Relaxed structures from a DFT study of interstitial O near the interface of orthorhombic HfO2(100) on amorphous SiO2

They can include metastable forms and reference structures, such as a clean host or a free molecule. Learned potentials proposed many of the starting structures, and made any amorphous part.

A periodic cell (Hf50O175Si37), relaxed in r2SCAN:
262
Lattice="11.2608 0 0 0.0512 11.2991 0 0 0 25.829" pbc="T T T"
O 9.64 7.987 0.004
O 11.158 10.235 0.028
O 6.7 1.086 0.131
O 2.869 6.023 0.17
O 4.93 7.648 0.217
O 9.267 1.912 0.298
O 0.333 6.77 0.328
O 7.232 8.85 0.268
O 4.851 4.147 0.419
O 2.444 10.925 0.389
Hf 2.404 1.848 0.943
Hf 9.071 4.122 0.945
Hf 1.086 4.96 0.946
Hf 3.543 9.3 1.086
Hf 11.25 8.587 1.183
Hf 6.803 10.699 1.246
Hf 5.875 2.796 1.347
Hf 4.616 5.88 1.287
Hf 10.424 0.619 1.431
Hf 8.195 7.388 1.401
O 8.754 10.706 1.741
O 4.223 1.597 1.78
O 10.863 3.688 1.835
O 6.555 6.185 1.867
O 1.85 8.423 1.889
O 7.672 3.324 2.412
O 2.017 3.401 2.425
O 5.321 10.056 2.394
O 0.949 1.095 2.451
O 8.861 5.591 2.567
O 4.152 7.883 2.642
O 9.895 7.906 2.55
O 6.467 1.018 2.709
O 3.222 5.571 2.666
O 10.996 10.196 2.668
O 0.724 6.104 2.947
O 5.293 3.986 3.034
O 7.482 8.622 2.998
O 3.019 10.67 3.024
O 9.768 1.618 3.114
Hf 4.599 0.517 3.597
Hf 0.264 2.843 3.604
Hf 7.034 5.1 3.635
Hf 2.416 7.3 3.609
Hf 9.24 9.663 3.705
Hf 7.919 1.812 4.005
Hf 3.418 4.059 4.011
Hf 10.268 6.282 4.008
Hf 5.633 8.56 3.957
Hf 1.262 10.837 3.973
O 3.466 1.957 4.448
O 10.293 4.215 4.51
O 5.796 6.494 4.471
O 1.24 8.746 4.496
O 8.055 11.053 4.514
O 0.5 1.29 5.025
O 7.266 3.559 5.047
O 9.525 8.079 5.043
O 5.037 10.317 5.011
O 2.729 5.808 5.115
O 1.662 3.541 5.207
O 8.43 5.808 5.193
O 3.92 8.05 5.237
O 10.668 10.34 5.245
O 6.136 1.298 5.279
O 4.644 4.246 5.718
O 0.156 6.504 5.73
O 6.909 8.787 5.687
O 2.439 11.041 5.722
O 9.113 2.013 5.754
Hf 2.281 1.798 6.261
Hf 9.069 4.072 6.272
Hf 4.553 6.323 6.262
Hf 0.065 8.602 6.257
Hf 6.819 10.859 6.259
Hf 10.319 0.628 6.6
Hf 5.839 2.87 6.636
Hf 1.354 5.116 6.648
Hf 8.084 7.4 6.58
Hf 3.626 9.636 6.597
O 6.396 6.191 7.099
O 1.909 8.496 7.115
O 8.638 10.77 7.143
O 4.104 1.727 7.155
O 10.892 3.942 7.159
O 0.833 1.133 7.612
O 9.86 7.931 7.627
O 5.387 10.196 7.632
O 7.614 3.417 7.698
O 3.147 5.634 7.682
O 8.75 5.657 7.81
O 4.264 7.936 7.837
O 10.999 10.174 7.805
O 6.489 1.151 7.901
O 1.978 3.377 7.905
O 0.766 6.234 8.345
O 7.495 8.503 8.333
O 9.736 1.711 8.405
O 5.242 3.926 8.411
O 3.048 10.762 8.366
Hf 4.709 0.641 8.894
Hf 0.18 2.869 8.932
Hf 6.93 5.185 8.886
Hf 2.494 7.407 8.86
Hf 9.177 9.713 8.872
Hf 10.166 6.398 9.163
Hf 1.197 10.802 9.153
Hf 7.899 1.897 9.307
Hf 3.413 4.035 9.313
Hf 5.684 8.655 9.265
O 1.21 8.749 9.639
O 5.679 6.561 9.668
O 10.276 4.324 9.799
O 3.489 1.946 9.908
O 8.085 11.17 9.869
O 0.574 1.227 10.167
O 2.722 5.82 10.237
O 9.553 8.133 10.211
O 5.113 10.428 10.218
O 10.621 10.357 10.348
O 7.276 3.686 10.39
O 8.379 5.938 10.374
O 3.875 8.159 10.506
O 6.1 1.465 10.55
O 1.605 3.537 10.595
O 4.621 4.269 11.036
O 11.249 6.529 11.001
O 6.959 8.917 10.962
O 9.133 2.172 11.055
O 2.274 10.837 11.113
Hf 4.455 6.373 11.416
Hf 0.108 8.641 11.406
Hf 2.224 1.579 11.487
Hf 9.022 4.242 11.464
Hf 6.643 10.947 11.545
Hf 10.136 0.525 11.745
Hf 1.246 5.27 11.832
Hf 8.213 7.524 11.828
Hf 5.91 3.048 12.082
O 6.369 6.31 12.137
O 1.816 8.182 12.254
Hf 3.333 9.446 12.266
O 10.844 3.949 12.483
O 8.492 10.865 12.516
O 0.444 1.488 12.696
O 3.028 5.8 12.81
O 3.55 1.09 12.905
O 9.878 8.149 12.864
O 11.062 10.229 12.889
O 8.786 5.772 12.952
O 5.161 10.358 13.013
O 6.154 1.23 13.052
O 4.623 7.713 13.138
O 1.963 3.343 13.238
O 7.491 3.771 13.188
O 8.956 0.643 13.398
Si 0.362 2.913 13.438
O 7.29 8.212 13.539
O 4.617 3.448 13.595
Si 6.096 7.175 13.556
Si 4.835 0.518 13.727
O 0.822 5.83 13.769
Si 10.356 9.246 13.992
Si 7.833 5.116 14.119
O 2.724 9.859 14.131
Si 2.306 6.118 14.303
Si 3.224 3.532 14.368
O 6.485 5.952 14.595
O 0.348 8.677 14.826
O 11.069 2.746 14.893
O 9.217 9.577 15.093
O 2.941 4.9 15.169
O 2.592 7.438 15.16
Si 1.92 8.916 15.151
O 4.801 0.686 15.352
O 2.883 2.349 15.43
O 8.725 4.965 15.453
O 0.421 0.305 15.948
Si 11.066 1.772 16.184
Si 4.122 1.827 16.326
O 9.527 7.339 16.424
O 5.054 3.163 16.5
O 9.512 1.573 16.578
Si 9.228 8.931 16.592
Si 9.421 5.754 16.698
O 1.858 9.527 16.67
O 10.814 4.998 17.042
Si 0.617 10.464 17.118
O 0.588 2.609 17.328
O 7.494 3.099 17.261
O 7.802 9.14 17.395
O 10.468 9.664 17.364
Si 6.037 3.597 17.71
O 3.698 1.386 17.834
Si 8.678 2.177 17.816
Si 11.073 3.794 18.113
O 6.089 5.17 18.123
O 8.63 5.561 18.079
O 0.954 11.28 18.479
O 8.013 0.964 18.638
O 9.71 3.091 18.683
Si 7.086 8.907 18.86
O 5.569 2.757 19.009
Si 7.339 5.808 18.979
O 5.469 9.049 19.145
Si 4.263 1.854 19.303
O 0.692 4.307 19.338
O 7.323 7.378 19.277
O 1.283 6.892 19.671
Si 8.43 0.099 19.931
O 7.798 9.941 19.881
Si 0.348 10.935 19.936
O 10.062 11.28 19.989
O 4.725 0.547 20.108
O 0.536 9.354 20.079
O 3.301 2.668 20.347
O 7.479 5.063 20.4
Si 1.174 5.428 20.36
O 3.085 8.733 20.38
Si 1.555 8.226 20.556
Si 4.695 8.782 20.57
O 2.643 5.105 20.919
O 1.002 0.467 21.111
O 7.99 0.906 21.235
O 5.094 4.359 21.168
O 5.188 7.427 21.315
Si 3.583 3.904 21.398
O 0.187 5.513 21.646
Si 4.701 0.182 21.69
Si 6.59 4.624 21.671
O 5.083 9.912 21.672
O 1.1 7.923 22.088
O 3.274 0.438 22.344
O 7.233 3.273 22.254
Si 7.248 1.677 22.405
Si 1.704 0.674 22.533
O 5.755 1.076 22.527
O 6.493 5.772 22.814
Si 0.459 6.61 22.813
Si 5.456 7.02 22.864
O 3.406 3.666 23
O 1.41 2.152 23.129
O 4.075 6.69 23.625
O 1.243 10.896 23.644
O 10.356 6.769 23.659
O 6.164 8.22 23.721
O 8.101 1.407 23.76
O 1.608 6.189 23.854
Si 2.534 2.857 24.107
Si 2.815 6.953 24.643
O 3.327 1.742 24.946
O 2.639 8.482 25.141
Si 7.903 1.928 25.25
Si 10.141 6.438 25.247
Si 5.861 8.682 25.222
Si 1.146 11.076 25.23
O 1.886 3.585 25.467
O 10.634 4.785 25.497
O 7.41 3.429 25.605
O 5.189 10.107 25.606
O 0.587 1.245 25.752
O 8.595 5.894 25.794

A periodic cell (Hf50O175Si37), relaxed in r2SCAN:
262
Lattice="11.2608 0 0 0.0512 11.2991 0 0 0 25.829" pbc="T T T"
O 9.645 7.984 0.001
O 11.159 10.235 0.032
O 6.706 1.085 0.131
O 2.871 6.025 0.151
O 4.931 7.655 0.215
O 9.274 1.905 0.284
O 0.342 6.771 0.316
O 7.237 8.852 0.271
O 4.859 4.148 0.41
O 2.448 10.928 0.383
Hf 2.408 1.848 0.942
Hf 9.078 4.118 0.941
Hf 1.093 4.964 0.951
Hf 3.547 9.307 1.09
Hf 11.255 8.583 1.181
Hf 6.81 10.7 1.25
Hf 5.879 2.796 1.341
Hf 4.618 5.882 1.276
Hf 10.428 0.619 1.431
Hf 8.2 7.385 1.399
O 8.76 10.706 1.743
O 4.23 1.594 1.775
O 10.87 3.686 1.831
O 6.557 6.186 1.861
O 1.856 8.421 1.885
O 0.956 1.091 2.445
O 7.677 3.32 2.404
O 2.023 3.397 2.425
O 5.329 10.051 2.395
O 9.9 7.902 2.547
O 3.218 5.568 2.647
O 8.864 5.588 2.564
O 4.157 7.881 2.643
O 6.471 1.017 2.712
O 11.002 10.194 2.668
O 0.727 6.104 2.938
O 5.297 3.989 3.025
O 7.491 8.619 2.999
O 3.027 10.668 3.012
O 9.772 1.62 3.11
Hf 4.604 0.512 3.595
Hf 0.271 2.842 3.603
Hf 7.039 5.096 3.629
Hf 2.423 7.298 3.606
Hf 9.248 9.659 3.705
Hf 7.925 1.81 4.005
Hf 3.426 4.059 4.002
Hf 10.273 6.279 4.006
Hf 5.643 8.555 3.956
Hf 1.27 10.838 3.971
O 3.484 1.96 4.441
O 10.301 4.217 4.506
O 5.805 6.491 4.468
O 1.252 8.746 4.494
O 8.07 11.051 4.516
O 0.512 1.286 5.01
O 7.273 3.557 5.037
O 9.535 8.077 5.042
O 5.051 10.315 5.011
O 2.741 5.804 5.101
O 1.673 3.538 5.201
O 8.437 5.807 5.193
O 3.932 8.046 5.24
O 10.679 10.34 5.246
O 6.158 1.292 5.291
O 9.126 2.016 5.749
O 4.655 4.244 5.713
O 0.172 6.508 5.719
O 6.923 8.785 5.685
O 2.46 11.038 5.709
Hf 2.306 1.794 6.258
Hf 9.068 4.072 6.272
Hf 4.566 6.319 6.26
Hf 0.079 8.601 6.252
Hf 6.833 10.853 6.263
Hf 10.327 0.631 6.595
Hf 5.837 2.863 6.639
Hf 1.362 5.112 6.636
Hf 8.095 7.396 6.579
Hf 3.648 9.636 6.599
O 4.127 1.714 7.149
O 10.894 3.958 7.15
O 6.405 6.204 7.102
O 1.915 8.507 7.125
O 8.649 10.772 7.15
O 0.84 1.13 7.573
O 9.876 7.926 7.628
O 5.414 10.187 7.638
O 7.611 3.422 7.688
O 3.151 5.635 7.667
O 8.759 5.659 7.816
O 4.27 7.935 7.846
O 11.013 10.169 7.806
O 6.506 1.147 7.938
O 1.981 3.382 7.888
O 0.77 6.237 8.339
O 7.516 8.511 8.333
O 3.081 10.761 8.342
O 9.733 1.744 8.411
O 5.246 3.939 8.404
Hf 4.737 0.617 8.935
Hf 0.173 2.885 8.915
Hf 6.938 5.18 8.89
Hf 2.503 7.391 8.853
Hf 9.201 9.703 8.86
Hf 1.242 10.808 9.123
Hf 10.174 6.4 9.172
Hf 7.889 1.916 9.333
Hf 3.427 4.027 9.296
Hf 5.706 8.646 9.276
O 5.664 6.539 9.676
O 1.27 8.754 9.681
O 3.478 1.959 9.832
O 10.284 4.343 9.826
O 8.237 11.208 9.916
O 0.608 1.229 10.077
O 2.727 5.809 10.233
O 9.578 8.144 10.225
O 5.122 10.389 10.236
O 10.693 10.342 10.334
O 7.268 3.685 10.367
O 8.385 5.957 10.38
O 3.872 8.134 10.531
O 6.13 1.417 10.599
O 1.594 3.533 10.575
O 6.982 8.899 10.949
O 0.06 6.591 10.994
O 9.11 2.193 11.136
O 4.582 4.228 11.068
O 2.359 10.892 11.056
Hf 2.213 1.62 11.426
Hf 4.468 6.314 11.434
Hf 0.147 8.667 11.426
Hf 8.962 4.245 11.481
Hf 10 0.433 11.638
Hf 6.74 10.937 11.654
Hf 1.221 5.249 11.812
Hf 8.23 7.54 11.834
O 6.388 6.334 12.134
Hf 3.443 9.456 12.147
Hf 5.767 2.924 12.215
O 1.82 8.398 12.406
O 10.821 3.98 12.472
O 8.5 10.996 12.525
O 0.355 1.49 12.577
O 3.857 1.464 12.613
O 2.96 5.85 12.812
O 9.908 8.176 12.886
O 10.996 10.333 12.912
O 8.767 5.772 12.969
O 5.178 10.348 12.963
O 4.62 7.692 13.134
O 6.172 1.17 13.196
O 1.931 3.325 13.225
O 7.43 3.772 13.194
Si 0.322 2.884 13.367
Si 6.105 7.196 13.549
O 7.291 8.245 13.534
Si 4.69 0.479 13.71
O 4.611 3.633 13.719
O 0.741 5.91 13.724
O 2.974 10.995 13.82
Si 10.321 9.316 13.987
Si 7.794 5.11 14.12
Si 2.212 6.144 14.295
Si 3.168 3.573 14.392
O 3.101 9.649 14.4
O 6.479 5.988 14.605
O 11.039 2.707 14.827
O 0.36 8.834 14.831
O 9.189 9.627 15.098
O 2.775 4.915 15.186
O 2.514 7.425 15.228
Si 1.885 8.896 15.3
O 4.788 0.727 15.355
O 2.863 2.36 15.424
O 8.69 4.957 15.459
O 0.395 0.31 15.95
Si 11.061 1.796 16.154
Si 4.11 1.846 16.326
O 9.493 7.36 16.387
O 9.505 1.608 16.545
O 5.023 3.192 16.535
Si 9.171 8.945 16.584
Si 9.391 5.771 16.682
O 1.796 9.554 16.779
O 10.8 5.04 17.02
Si 0.528 10.508 17.159
O 0.591 2.66 17.267
O 7.48 3.091 17.285
O 7.744 9.136 17.377
O 10.397 9.681 17.379
Si 6.023 3.595 17.735
O 3.673 1.405 17.839
Si 8.69 2.188 17.808
Si 11.079 3.83 18.078
O 8.619 5.586 18.075
O 6.081 5.166 18.15
O 0.752 0.082 18.492
O 8.091 0.939 18.622
O 9.727 3.11 18.658
Si 7.047 8.907 18.853
O 5.569 2.74 19.03
Si 7.333 5.814 18.989
O 5.434 9.045 19.14
Si 4.246 1.856 19.309
O 0.704 4.332 19.305
O 7.304 7.385 19.278
O 1.292 6.905 19.66
O 7.755 9.945 19.867
Si 8.405 0.09 19.952
O 0.582 9.381 20.01
Si 0.311 10.955 19.973
O 4.69 0.541 20.113
O 10.02 11.214 20.155
Si 1.179 5.44 20.345
O 3.297 2.679 20.359
O 7.489 5.073 20.411
O 3.086 8.733 20.417
Si 1.551 8.239 20.548
Si 4.695 8.789 20.584
O 2.643 5.117 20.913
O 1.005 0.485 21.117
O 7.899 0.937 21.202
O 5.094 4.379 21.169
O 5.204 7.436 21.319
Si 3.585 3.92 21.402
O 0.184 5.524 21.627
Si 4.687 0.187 21.698
Si 6.589 4.64 21.68
O 5.1 9.922 21.676
O 1.039 7.955 22.064
O 7.221 3.29 22.276
O 3.262 0.416 22.359
Si 7.212 1.693 22.411
Si 1.698 0.68 22.546
O 5.715 1.104 22.541
O 6.498 5.785 22.824
Si 0.443 6.624 22.797
Si 5.463 7.034 22.87
O 3.405 3.684 23.003
O 1.415 2.161 23.135
O 4.078 6.707 23.62
O 1.223 10.9 23.645
O 8.085 1.4 23.748
O 10.345 6.76 23.652
O 6.171 8.233 23.724
O 1.609 6.222 23.824
Si 2.541 2.866 24.111
Si 2.813 6.967 24.634
O 3.335 1.748 24.944
O 2.64 8.494 25.139
Si 7.907 1.924 25.242
Si 10.145 6.435 25.244
Si 5.865 8.69 25.225
Si 1.144 11.076 25.233
O 1.891 3.589 25.471
O 10.641 4.785 25.495
O 7.417 3.426 25.597
O 5.194 10.115 25.609
O 0.591 1.247 25.751
O 8.599 5.89 25.793

A periodic cell (Hf50O175Si37, charge +2), relaxed in r2SCAN:
262
Lattice="11.2608 0 0 0.0512 11.2991 0 0 0 25.829" pbc="T T T"
O 11.155 10.24 0.034
O 6.695 1.091 0.128
O 2.858 6.02 0.133
O 4.915 7.664 0.218
O 9.258 1.917 0.299
O 0.33 6.769 0.325
O 7.226 8.853 0.265
O 4.841 4.162 0.417
O 2.452 10.939 0.36
Hf 9.06 4.116 0.944
Hf 2.384 1.851 0.956
Hf 1.075 4.965 0.968
Hf 3.561 9.336 1.117
Hf 11.25 8.589 1.179
Hf 6.801 10.704 1.235
Hf 5.868 2.797 1.336
Hf 4.612 5.899 1.278
Hf 10.413 0.62 1.424
Hf 8.187 7.388 1.392
O 8.748 10.707 1.742
O 4.212 1.597 1.778
O 10.856 3.689 1.839
O 6.548 6.186 1.862
O 1.856 8.43 1.874
O 7.661 3.322 2.412
O 2.006 3.394 2.428
O 5.316 10.057 2.389
O 0.941 1.091 2.452
O 9.887 7.906 2.541
O 3.193 5.569 2.631
O 8.851 5.589 2.565
O 4.151 7.879 2.645
O 6.459 1.021 2.707
O 10.991 10.193 2.667
O 0.711 6.109 2.941
O 5.282 3.992 3.027
O 7.478 8.618 2.998
O 3.013 10.663 3.004
O 9.761 1.615 3.118
Hf 4.597 0.521 3.595
Hf 0.249 2.84 3.607
Hf 7.027 5.096 3.626
Hf 2.41 7.298 3.604
Hf 9.233 9.661 3.697
Hf 7.913 1.808 4.002
Hf 3.411 4.058 3.992
Hf 10.254 6.283 4.001
Hf 5.633 8.555 3.954
Hf 1.253 10.836 3.969
O 3.457 1.956 4.443
O 10.284 4.215 4.513
O 5.791 6.491 4.47
O 1.235 8.746 4.488
O 8.05 11.049 4.519
O 0.494 1.287 5.032
O 7.262 3.555 5.046
O 9.519 8.076 5.038
O 5.032 10.314 5.005
O 2.728 5.802 5.097
O 1.653 3.54 5.2
O 8.421 5.806 5.19
O 3.913 8.045 5.233
O 10.661 10.341 5.248
O 6.126 1.294 5.277
O 4.637 4.24 5.711
O 0.151 6.504 5.724
O 6.902 8.784 5.691
O 2.436 11.04 5.715
O 9.107 2.007 5.764
Hf 2.273 1.799 6.249
Hf 4.551 6.314 6.248
Hf 0.059 8.597 6.247
Hf 9.062 4.069 6.266
Hf 6.812 10.854 6.25
Hf 10.316 0.624 6.603
Hf 5.837 2.872 6.623
Hf 1.35 5.114 6.631
Hf 8.077 7.391 6.569
Hf 3.62 9.63 6.581
O 4.103 1.721 7.143
O 6.391 6.186 7.1
O 1.9 8.496 7.113
O 10.885 3.938 7.163
O 8.624 10.777 7.165
O 0.829 1.132 7.625
O 9.849 7.931 7.626
O 5.378 10.194 7.631
O 7.61 3.41 7.701
O 3.139 5.633 7.672
O 8.743 5.651 7.806
O 4.256 7.93 7.829
O 10.993 10.17 7.808
O 6.496 1.143 7.906
O 1.978 3.376 7.888
O 0.757 6.225 8.341
O 7.486 8.506 8.338
O 9.728 1.704 8.441
O 5.239 3.921 8.405
O 3.044 10.755 8.358
Hf 2.485 7.4 8.849
Hf 4.694 0.651 8.862
Hf 0.182 2.881 8.918
Hf 6.924 5.174 8.877
Hf 9.17 9.698 8.856
Hf 1.205 10.794 9.14
Hf 10.16 6.382 9.151
Hf 5.663 8.636 9.243
Hf 7.884 1.897 9.308
Hf 3.407 4.04 9.295
O 1.203 8.747 9.639
O 5.677 6.56 9.662
O 10.259 4.304 9.805
O 3.468 1.943 9.879
O 8.101 11.164 9.945
O 0.535 1.221 10.189
O 2.717 5.817 10.23
O 9.541 8.124 10.204
O 5.074 10.421 10.215
O 10.626 10.344 10.34
O 7.285 3.666 10.392
O 8.371 5.925 10.37
O 6.066 1.457 10.527
O 3.86 8.155 10.5
O 1.6 3.532 10.578
O 4.618 4.267 11.026
O 11.244 6.528 10.995
O 6.945 8.928 10.963
O 9.112 2.141 11.136
O 2.258 10.851 11.116
Hf 4.447 6.373 11.41
Hf 0.098 8.617 11.395
Hf 2.25 1.597 11.482
Hf 9.018 4.244 11.482
Hf 6.554 10.935 11.495
Hf 10.261 0.554 11.647
Hf 1.251 5.268 11.829
Hf 8.203 7.509 11.795
Hf 5.899 3.056 12.087
O 6.365 6.334 12.133
O 1.79 8.201 12.263
Hf 3.321 9.449 12.27
O 10.851 3.945 12.471
O 8.495 11.032 12.573
O 0.475 1.493 12.698
O 3.023 5.821 12.804
O 9.853 8.164 12.849
O 3.58 1.121 12.882
O 8.781 5.786 12.946
O 10.945 10.285 12.9
O 6.167 1.223 13.034
O 5.146 10.367 13.012
O 4.615 7.737 13.124
O 1.976 3.359 13.228
O 7.483 3.79 13.188
O 8.841 0.723 13.367
Si 0.379 2.928 13.439
Si 6.088 7.207 13.546
O 7.282 8.259 13.511
O 4.627 3.47 13.597
Si 4.842 0.531 13.733
O 0.818 5.835 13.757
Si 10.334 9.231 14.001
Si 7.83 5.136 14.125
O 2.707 9.88 14.119
Si 2.298 6.13 14.303
Si 3.233 3.547 14.376
O 6.497 6.001 14.59
O 0.348 8.687 14.793
O 11.057 2.749 14.876
O 2.587 7.457 15.146
O 9.191 9.602 15.08
O 2.939 4.916 15.166
Si 1.915 8.933 15.152
O 4.805 0.7 15.348
O 2.885 2.352 15.415
O 8.723 4.978 15.448
O 0.407 0.319 15.931
Si 11.062 1.789 16.182
Si 4.118 1.838 16.332
O 9.508 7.362 16.392
O 5.046 3.175 16.495
O 9.504 1.594 16.558
Si 9.201 8.948 16.595
Si 9.416 5.776 16.697
O 1.836 9.542 16.662
O 10.813 5.026 17.029
Si 0.6 10.487 17.113
O 0.592 2.634 17.306
O 7.485 3.11 17.255
O 10.449 9.685 17.342
O 7.778 9.16 17.382
Si 6.029 3.608 17.711
O 3.686 1.394 17.833
Si 8.676 2.196 17.809
Si 11.076 3.818 18.097
O 6.081 5.181 18.116
O 8.622 5.587 18.072
O 0.88 0.011 18.466
O 8.025 0.974 18.626
O 9.713 3.113 18.663
Si 7.072 8.928 18.858
O 5.556 2.765 19.005
Si 7.327 5.827 18.972
O 5.458 9.085 19.143
Si 4.247 1.869 19.306
O 0.708 4.324 19.314
O 7.304 7.396 19.263
O 1.281 6.915 19.65
Si 8.43 0.114 19.928
O 7.805 9.954 19.87
Si 0.344 10.954 19.93
O 10.012 0.008 20.011
O 4.696 0.563 20.119
O 0.531 9.372 20.055
O 3.284 2.69 20.343
Si 1.177 5.45 20.334
O 7.471 5.08 20.392
O 3.077 8.758 20.385
Si 1.547 8.246 20.54
Si 4.687 8.811 20.566
O 2.645 5.139 20.906
O 1.028 0.472 21.099
O 7.972 0.925 21.222
O 5.091 4.362 21.179
O 5.188 7.449 21.3
Si 3.573 3.93 21.384
O 0.176 5.524 21.613
Si 4.698 0.202 21.7
Si 6.591 4.637 21.667
O 5.077 9.931 21.679
O 1.083 7.939 22.072
O 7.242 3.294 22.26
O 3.282 0.458 22.387
Si 7.245 1.697 22.397
Si 1.704 0.669 22.53
O 5.75 1.102 22.532
O 6.491 5.79 22.809
Si 0.441 6.618 22.778
Si 5.461 7.039 22.841
O 3.368 3.7 22.99
O 1.399 2.135 23.157
O 4.071 6.715 23.602
O 10.346 6.763 23.644
O 1.233 10.887 23.637
O 6.157 8.234 23.717
O 8.1 1.416 23.754
O 1.591 6.189 23.824
Si 2.518 2.881 24.093
Si 2.801 6.944 24.597
O 3.358 1.805 24.962
Si 7.897 1.933 25.238
Si 10.138 6.433 25.224
O 2.609 8.46 25.155
Si 5.853 8.689 25.214
Si 1.135 11.079 25.218
O 1.865 3.59 25.47
O 10.634 4.784 25.502
O 7.398 3.431 25.61
O 5.178 10.113 25.61
O 0.586 1.249 25.752
O 8.598 5.891 25.791
O 9.642 7.982 25.825
